Calculated properties

With r²SCAN+rVV10, we obtain for orthorhombic K7BiO2 (Cmmm) a calculated direct band gap with SOC of 0.08 eV.